DFT results

* α-cristobalite SiO2(101) at a single-silanol coverage of 4.9 groups/nm², etch step (*O)SiF(CH3)2 + HF(g) + H2O(g) → *OH + H2O(g) + SiF2(CH3)2(g) (HF breaking the last Si-O back bond, with H2O as the proton's relay), supercell cross-section 1.63 nm²: HSE06-D3(BJ)//r²SCAN+rVV10 (remark: not checked against measurements) combined adsorption energy E_ads of both molecules in the pre-reaction complex (negative if favourable) -1.32 eV, overall reaction energy (isolated reactants to isolated products) 0.07 eV, reaction energy ΔEr (free reactants to adsorbed products, desorption excluded) -1.18 eV, energy to remove the two co-adsorbed product molecules to the gas phase 1.26 eV
* Si3N4 (amorphous, surface NH2: 4.3 nm⁻², surface NH: 4.3 nm⁻²), etch step (*N)2SiF2 + HF(g) + HF(g) → (*N)SiF3 + *NH + HF(g) (HF breaking the Si-N back bond, with a second HF as the proton's relay; once the site has reacted with 1 HF), 1.16 nm² slab cell, reaction at the Si with starting bonds of 1.59 and 1.61 Å to F and 1.73 and 1.75 Å to N, of which the 1.73 Å one is cleaved: rev-vdW-DF2//r²SCAN+rVV10 (remark: not checked against measurements; a proton is already shared or passed in the adsorbed state; one patch of a glass that a learned potential made; one site of one small amorphous model; the surface is metastable, as it has a lower form) combined adsorption energy E_ads of both molecules in the pre-reaction complex (negative if favourable) -1.61 eV